Sr2MgBiSb (space group Cmc21) by r2SCAN+rVV10 -> isochoric specific heat capacity (298 K) 0.228 J/(g K)
tetragonal K4Re2OCl10 (space group I4/mmm) by r2SCAN+rVV10 -> isochoric specific heat capacity (298 K) 0.435 J/(g K)
La2(SO4)3 (space group R-3c) by DFT (r2SCAN) -> isochoric specific heat capacity (298 K) 0.495 J/(g K)
orthorhombic GaCrS3 (space group Pnma) by DFT (r2SCAN) -> isochoric specific heat capacity (298 K) 0.502 J/(g K)
orthorhombic Ca3GaAs3 (space group Pnma) by DFT (r2SCAN) -> isochoric specific heat capacity (298 K) 0.400 J/(g K)
ZnAsF5 (space group C2/c) by DFT (r2SCAN) -> isochoric specific heat capacity (298 K) 0.633 J/(g K)
tetragonal ordered In0.5Al0.5Sb (space group P-4m2) by r2SCAN+rVV10 -> isochoric specific heat capacity (298 K) 0.243 J/(g K)
rhombohedral ScNb3(PO4)6 (space group R3) by DFT (r2SCAN) -> isochoric specific heat capacity (298 K) 0.609 J/(g K)
LaCuTeS (space group P21/c) by DFT (r2SCAN) -> isochoric specific heat capacity (298 K) 0.263 J/(g K)
AgZnFeF6 (space group P-31c) by r2SCAN+U -> isochoric specific heat capacity (298 K) 0.566 J/(g K)
SrBi2O3(TeO3) (space group R3) by DFT (r2SCAN) -> isochoric specific heat capacity (298 K) 0.291 J/(g K)
Mg2Te3O8 (space group C2/c) by DFT (r2SCAN) -> isochoric specific heat capacity (298 K) 0.441 J/(g K)
C7H7KO6S (space group P-1) by r2SCAN+rVV10 -> isochoric specific heat capacity (298 K) 0.959 J/(g K)
Ca2MgSe3 (space group Immm) by DFT (r2SCAN) -> isochoric specific heat capacity (298 K) 0.417 J/(g K)
trigonal ZnInMoF6 (space group P312) by r2SCAN+U -> isochoric specific heat capacity (298 K) 0.504 J/(g K)
CuInO(PO4) (space group Pnma) by DFT (r2SCAN) -> isochoric specific heat capacity (298 K) 0.480 J/(g K)
monoclinic LiHo3Ge2O8F2 (space group C2/c) by DFT (r2SCAN) -> isochoric specific heat capacity (298 K) 0.379 J/(g K)
Li2PtF6 (space group P42/mnm) by DFT (r2SCAN) -> isochoric specific heat capacity (298 K) 0.557 J/(g K)
phosgenite (lead chlorocarbonate) by DFT (r2SCAN) -> isochoric specific heat capacity (298 K) 0.285 J/(g K)
monoclinic Ba2AgAlS4 (space group P21/c) by r2SCAN+rVV10 -> isochoric specific heat capacity (298 K) 0.341 J/(g K)
tetragonal Mg2Cd3TeS4 (space group I-4m2) by r2SCAN+rVV10 -> isochoric specific heat capacity (298 K) 0.357 J/(g K)
BaGd2NiO5 (space group Immm) by r2SCAN+U -> isochoric specific heat capacity (298 K) 0.322 J/(g K)
cubic magnesium germanide by DFT (r2SCAN) -> isochoric specific heat capacity (298 K) 0.569 J/(g K)
orthorhombic AgCuVO4 (space group Pnma) by DFT (r2SCAN) -> isochoric specific heat capacity (298 K) 0.477 J/(g K)